DFT-PBEsol run on ilmenite-type ZnSnO3 in R-3, (0001) surface, 4.7 Å film finished: mean nearest-neighbour distance = 1.925 Å, slab thickness d between the centres of the outermost atoms = 2.788 Å, shortest nearest-neighbor distance = 1.891 Å
DFT-PBE run on palladium nickel silicide (PdNiSi2) in Pmn21, No. 31, (100) surface, 10.2 Å thin film finished: mean nearest-neighbour distance = 2.319 Å, slab thickness d between the centres of the outermost atoms = 8.430 Å, shortest nearest-neighbor distance = 2.222 Å
DFT-PBE run on mercury telluride (HgTe), (110) surface slab, about 7 Å thick, with selenium in place of the outermost tellurium finished: mean nearest-neighbour distance = 2.727 Å, z_max − z_min of the atomic positions = 4.618 Å, substituent–host nearest-neighbor distance in the film = 2.685 Å
DFT-PBE run on nickel sulfide (NiS2) in Pnma, No. 62, (001) surface, 11.1 Å thin film finished: mean nearest-neighbour distance = 2.170 Å, slab thickness d between the centres of the outermost atoms = 10.48 Å, shortest nearest-neighbor distance = 2.074 Å
DFT-PBEsol run on CGe2Si3 (100) in I-4m2, No. 119, 7.2 Å thin film finished: mean nearest-neighbour distance = 2.132 Å, slab thickness d between the centres of the outermost atoms = 6.296 Å, shortest nearest-neighbor distance = 1.844 Å
DFT-PBEsol run on B20 CrSi (001), 9.1 Å thin film (remark: doubtful) finished: mean nearest-neighbour distance = 2.312 Å, slab thickness d between the centres of the outermost atoms = 7.715 Å, shortest nearest-neighbor distance = 2.226 Å
DFT-PBEsol run on AlGa2NP2 (11-20) in P3m1, No. 156, 3.6 Å thin film finished: mean nearest-neighbour distance = 2.069 Å, slab thickness d between the centres of the outermost atoms = 2.546 Å, shortest nearest-neighbor distance = 1.849 Å
DFT-PBE run on CrB-type SiSr (001) in Cmcm, No. 63, 8.1 Å thin film finished: mean nearest-neighbour distance = 2.826 Å, slab thickness d between the centres of the outermost atoms = 6.598 Å, shortest nearest-neighbor distance = 2.387 Å
DFT-PBE run on C2NbSi (11-20) in R3m, No. 160, 9.6 Å thin film finished: mean nearest-neighbour distance = 1.919 Å, slab thickness d between the centres of the outermost atoms = 8.172 Å, shortest nearest-neighbor distance = 1.820 Å
DFT-PBEsol run on tungsten carbide (W6C5) in C2/m, No. 12, (110) surface, 8.7 Å thin film finished: mean nearest-neighbour distance = 2.022 Å, slab thickness d between the centres of the outermost atoms = 7.596 Å, shortest nearest-neighbor distance = 1.956 Å
DFT-PBEsol run on Ga5P2As3 in R3m, (11-20) surface, 3.9 Å film finished: mean nearest-neighbour distance = 2.344 Å, slab thickness d between the centres of the outermost atoms = 2.597 Å, shortest nearest-neighbor distance = 2.284 Å
DFT-PBE run on barium platinum antimonide (BaPtSb) in P-6m2, No. 187, (11-20) surface, 4.6 Å thin film finished: mean nearest-neighbour distance = 2.848 Å, slab thickness d between the centres of the outermost atoms = 3.347 Å, shortest nearest-neighbor distance = 2.601 Å
DFT-PBE run on alpha-quartz GeO2 (0001), 5.8 Å thin film finished: mean nearest-neighbour distance = 1.729 Å, slab thickness d between the centres of the outermost atoms = 5.108 Å, shortest nearest-neighbor distance = 1.662 Å
DFT-PBE run on GeMoSi (100) in Cmmm, No. 65, 9.3 Å thin film finished: mean nearest-neighbour distance = 2.575 Å, slab thickness d between the centres of the outermost atoms = 7.277 Å, shortest nearest-neighbor distance = 2.517 Å
DFT-r2SCAN run on magnesium sulfide (MgS2) in R-3m, No. 166, (11-20) surface, 15.9 Å thin film finished: mean nearest-neighbour distance = 2.241 Å, slab thickness d between the centres of the outermost atoms = 13.90 Å, shortest nearest-neighbor distance = 2.079 Å
DFT-r2SCAN run on BaAlSi in P-6m2, (11-20) surface, 8.6 Å film finished: mean nearest-neighbour distance = 2.798 Å, slab thickness d between the centres of the outermost atoms = 7.178 Å, shortest nearest-neighbor distance = 2.422 Å
DFT (LDA) run on tungsten titanium carbide (WTi5C6) in C2/m, No. 12, (100) surface, 6.4 Å thin film finished: mean nearest-neighbour distance = 2.094 Å, slab thickness d between the centres of the outermost atoms = 4.333 Å, shortest nearest-neighbor distance = 2.050 Å
DFT-PBE run on In2AlP2As in P3m1, (11-20) surface, 6.2 Å film finished: mean nearest-neighbour distance = 2.477 Å, slab thickness d between the centres of the outermost atoms = 4.953 Å, shortest nearest-neighbor distance = 2.334 Å
DFT-PBEsol run on intermetallic ThTl3, (111) surface slab, about 11 Å thick, with lanthanum in place of the outermost thorium finished: mean nearest-neighbour distance = 3.307 Å, z_max − z_min of the atomic positions = 8.391 Å, substituent–host nearest-neighbor distance in the film = 3.306 Å
DFT-PBE run on potassium sodium chloride (K2NaCl3) in I4/mmm, No. 139, (110) surface, 6.2 Å thin film finished: mean nearest-neighbour distance = 2.902 Å, slab thickness d between the centres of the outermost atoms = 3.193 Å, shortest nearest-neighbor distance = 2.730 Å
DFT-PBEsol run on intermetallic TiFe, (110) surface slab, about 8 Å thick, with osmium in place of the outermost iron finished: mean nearest-neighbour distance = 2.527 Å, z_max − z_min of the atomic positions = 6.450 Å, substituent–host nearest-neighbor distance in the film = 2.529 Å
DFT-PBEsol run on barium platinum silicide (BaPtSi3) in I4mm, No. 107, (100) surface, 8.8 Å thin film finished: mean nearest-neighbour distance = 2.596 Å, slab thickness d between the centres of the outermost atoms = 6.927 Å, shortest nearest-neighbor distance = 2.354 Å
DFT-PBEsol run on TaTiSi2 in Pmc21, (010) surface, 10.0 Å film finished: mean nearest-neighbour distance = 2.460 Å, slab thickness d between the centres of the outermost atoms = 9.114 Å, shortest nearest-neighbor distance = 2.366 Å
DFT-PBEsol run on delafossite CuInO2 (11-20), 9.9 Å thin film finished: mean nearest-neighbour distance = 1.899 Å, slab thickness d between the centres of the outermost atoms = 8.285 Å, shortest nearest-neighbor distance = 1.806 Å